Mo3WTe8 (space group Pm) by PET-MAD-S 1.6 (machine-learned potential) (remark: doubtful: it includes the strain energy of another functional's geometry) → ΔEf -0.25 eV/atom
CsCuBr3 (space group I4/mmm) by PET-OMat-S (machine-learned potential) → elastic stiffness coefficient c44 6.01 GPa, Hill-averaged Poisson ratio 0.308, polycrystalline longitudinal elastic wave velocity vl 1.953 km s⁻¹, aggregate shear-wave velocity VS 1.029 km s⁻¹, Debye temperature (elastic) 106.8 K
Rb2CoNi2S4 (space group Fmmm), neutral Ni antisite on the Co site, 36-atom simulation cell by r2SCAN meta-GGA → average outward relaxation of the first-neighbor shell around the defect -0.008 Å, maximum change in position of a host atom 0.016 Å
Hf4MoGe3 (space group I4/mcm) by HSE06 hybrid DFT → calculated energy band gap 0.00 eV
Fe2TlS2 (space group I4/mmm), Mn dopant on a Fe site, substitution level 1/10 by r2SCAN meta-GGA → unit cell dimension a 3.660 Å, c-axis lattice parameter 13.05 Å, ⟨d⟩ from the doped site to its 4 NNs 2.157 Å, lattice volume change on a per-atom basis 0.459 %
NaBa3Ru2O9 (space group P-3m1), neutral Na antisite on the Ba site (site 1 of 2), 30-site supercell, all Δμ = 0 relative to the elemental phases by rMS-RPBEl (remark: doubtful: it includes the strain energy of another functional's geometry) → formation energy E_f 3.58 eV
Y3FeAl3Sn2 (space group P-62m) by mBEEF (remark: doubtful: it includes the strain energy of another functional's geometry) → ΔEf -0.59 eV/atom
Fe6Co (space group I4/mmm) by DFT (PBEsol) → DOS within ~0.4 eV of EF 0.851 states/eV per atom, spin polarization near EF 17.20 %, largest on-site spin moment 2.587 Bohr magnetons
TiCoAs (space group Pnma), vanadium dopant on a Ti site, substitution level 1/8 by DFT (PBEsol) → DOS within ~0.4 eV of EF 0.626 states/eV per atom, spin polarization near EF 2.57 %, total spin moment per cell 0.400 Bohr magnetons, largest on-site spin moment 0.352 Bohr magnetons
brownmillerite-type Ca2Al2O5, Re dopant on an Al site (4-fold site), substitution level 1/8 by HSE06 hybrid DFT (remark: doubtful: two programs disagree under PBEsol) → largest on-site spin moment 0.942 Bohr magnetons
V3S4 (space group P63/m), B dopant on a S site (6-fold site), substitution level 1/16 by r2SCAN meta-GGA → DOS within ~0.4 eV of EF 0.544 states/eV per atom
In2Al5AsSb6 (space group Imm2), neutral As antisite on the In site (next to 2 As and 2 Sb), 28-atom simulation cell by HSE06 hybrid DFT → average outward relaxation of the first-neighbor shell around the defect -0.012 Å, maximum change in position of a host atom 0.053 Å
Pt2Zn3Sn2 (space group P63/mmc), neutral Pt antisite on the Zn site (9-fold site), 42-atom simulation cell by DFT (PBEsol) → DOS within ~0.4 eV of EF 0.285 states/eV per atom
(1 1 0)-oriented L10 CoNi surface (space group P4/mmm), film 5.1 angstroms in thickness by r2SCAN+SOC → DOS within ~0.2 eV of EF 0.911 states/eV per atom, largest on-site spin moment 2.090 Bohr magnetons, maximum on-site orbital magnetic moment (absolute value) 0.084 Bohr magnetons
Fr2NaRhF6 (space group Fm-3m), Pb dopant on a Na site, substitution level 1/4 by r2SCAN meta-GGA → total spin moment per cell 1 Bohr magnetons, largest on-site spin moment 0.262 Bohr magnetons
(1 1 1)-oriented RhNi3 surface (space group Pm-3m), film 4.1 angstroms in thickness by vdW-DF-cx → DOS within ~0.2 eV of EF 1.627 states/eV per atom, spin polarization near EF -60.79 %, largest on-site spin moment 0.887 Bohr magnetons
HfTa2Nb3N6 (space group P-6m2) by BEEF-vdW → DOS within ~0.4 eV of EF 0.231 states/eV per atom
Ba3FeO4 (space group R-3c), Al dopant on a Fe site, substitution level 1/4 by r2SCAN meta-GGA → unit cell dimension a 7.855 Å, c-axis lattice parameter 16.90 Å, ⟨d⟩ from the doped site to its 3 NNs 1.711 Å, lattice volume change on a per-atom basis 0.016 %
(10-11)-oriented CoCu6 surface (space group R-3m), film 10.8 angstroms in thickness by BEEF-vdW → net magnetization 0.23 μB per atom
Mo2Pd10CuAg3 (space group Amm2) by EAM (force field) → Hill-averaged shear modulus GH 35.27 GPa, VRH Young's modulus 97.91 GPa, highest Γ-point phonon frequency of the simulation cell 208.4 cm^-1, mixing energy relative to MoPd5Ag2 and MoPd5Cu2 in the I4/mmm structure 5.196 meV per atom, Hill-averaged Poisson ratio 0.388, polycrystalline longitudinal elastic wave velocity vl 4.177 km s⁻¹
Ni4SnSiO8 (space group F-43m) by DFT (PBEsol) → incompressibility 195 GPa
Sr8S2TeSe5 (space group Immm) by MACE-MPA-0+D3(BJ) (machine-learned potential) → Hill-averaged shear modulus GH 29.93 GPa, VRH Young's modulus 73.64 GPa, highest Γ-point phonon frequency of the simulation cell 195.0 cm^-1, mixing energy relative to Sr4SSe3 and Sr4STe3 in the Cmmm structure 6.133 meV per atom, Hill-averaged Poisson ratio 0.230, polycrystalline longitudinal elastic wave velocity vl 4.380 km s⁻¹
GeSiN2O (space group Pc), F dopant on an O site (next to 1 Ge and 1 Si), substitution level 1/8 by HSE06 hybrid DFT → substitution energy E_sub 1.37 eV
CoPd3 (space group R-3m), (11-20) surface, 8.1 Å film by GAM → net magnetization 0.75 μB per atom
(1 1 0)-oriented La2AsTe surface (space group P4/mmm), film 9.4 angstroms in thickness by AM05 (remark: doubtful) → DOS within ~0.2 eV of EF 0.336 states/eV per atom
Sr2AlBiO6 (space group I4/m) by r2SCAN meta-GGA → ΔEf -2.49 eV/atom
InAu3Sn3 (space group R-3) by DFT (PBEsol) → ΔEf -0.11 eV/atom
PtNiCu3 (space group Imm2) by DFT-LDA (remark: doubtful: it includes the strain energy of another functional's geometry) → ΔEf -0.02 eV/atom
(1 0 0)-oriented Y2CuTe surface (space group Cmcm), film 8.1 angstroms in thickness by DFT (PBEsol) → surface energy 1.05 J/m^2
CaPt3Cu2 (space group P6/mmm), neutral Cu vacancy, 36-atom simulation cell by r2SCAN meta-GGA → average outward relaxation of the first-neighbor shell around the defect -0.033 Å, maximum change in position of a host atom 0.146 Å
PdAl (space group P213), Ni substituting for Pd, 1 in 16 by r2SCAN meta-GGA → unit cell dimension a 4.849 Å, ⟨d⟩ from the doped site to its 13 NNs 2.741 Å, lattice volume change on a per-atom basis -0.947 %
WRuNi2 (space group I-4m2) by PET-OMat-S (machine-learned potential) → Hill-averaged shear modulus GH 100.7 GPa, VRH Young's modulus 266.1 GPa, elastic stiffness coefficient c11 315.4 GPa, elastic stiffness coefficient c12 200.3 GPa, elastic stiffness coefficient c13 206.8 GPa, elastic stiffness coefficient c33 375.1 GPa